| Formula | Space group | System | Theory | Remark | Principal component of A(¹⁴N) with the smallest absolute value [MHz] | Principal component of A(¹⁴N) with the second-largest magnitude [MHz] | Largest-magnitude principal value of the ¹⁴N hyperfine tensor [MHz] | Part of the ¹⁴N hyperfine constant a_iso due to core-electron spin polarization [MHz] |
|---|---|---|---|---|---|---|---|---|
| wurtzite GaN | P63mc | Fe on Ga's site next to interstitial H, charge 0, spin 2, about Cs symmetry, nucleus: N with 3 Ga at 1.92 to 1.94 Å and 1 Fe at 1.94 Å, 1.94 Å from the atom with the most spin | HSE06 | - | 1.52 | 2.07 | 3.32 | -1.05 |
| sinoite (disilicon dinitride oxide) | - | oxygen divacancy, charge +1, spin 1/2, about Cs symmetry, nucleus: N with 3 Si at 1.69 to 1.78 Å, 1.69 Å from the atom with the most spin, mean of 2 alike | HSE06 | this charge is never the stable one | 9.77 | 9.97 | 19.2 | -2.85 |
| beta-trisilicon tetranitride | P6₃/m, no. 176 | P replacing Si, charge -2, spin 1/2, about C1 symmetry, nucleus: N with 2 Si at 1.64 Å, 2.45 Å from the atom with the most spin | HSE06 | this charge is never the stable one | 33.1 | 33.2 | 46.5 | -3.73 |
| wurtzite aluminium nitride | - | As replacing Al, charge -3, spin 1/2, about C1 symmetry, nucleus: N with 4 Al at 1.86 to 1.94 Å, 3.17 Å from the atom with the most spin | HSE06 | this charge is never the stable one | 17.4 | 17.5 | 23.1 | -1.46 |